Simulation summary

formula & space group & case & functional & remark & result \\
\hline
SSeV & P6_3mc, hexagonal & nanosheet, 3L & PW91 & - & calculated energy gap 0.0 eV \\
CGe3(11-20) surface & R3m, rhombohedral & 3.7 Å slab & PBEsol & - & VBM depth below vacuum 4.6 eV \\
NaZnP & P4/nmm & (100) surface, 10.0 Å film & PBEsol & - & ⟨dNN⟩ 2.584 angstrom; slab thickness between the outermost nuclei 8.163 angstrom; min. internuclear distance 2.301 angstrom \\
BiSbTe3 & P2/m, monoclinic & nanosheet, 1 layer thick & HSE06 & - & calculated energy gap 1.2 eV \\
N2TaW(100) surface & Imm2, orthorhombic & 7.3 Å slab & r2SCAN & doubtful: it includes the strain energy of another functional's geometry & surface energy σ 2.5 J/m^2 \\
Ag3In4 & Amm2, orthorhombic & Cd substituting for In (11-fold site), doped with 25% cadmium & r2SCAN & doubtful & D(E) averaged from about 0.4 eV below to about 0.4 eV above EF 0.274 states/eV per atom \\
Ge2Ru2Th & I4/mmm, tetragonal & - & r2SCAN & - & cell length a 4.287 angstrom; c-axis length 9.921 angstrom \\
GeSi5C5Sn & P3m1 & B substituting for C (site 2 of 5), 5% B & PBEsol & - & D(E) averaged from about 0.4 eV below to about 0.4 eV above EF 0.125 states/eV per atom \\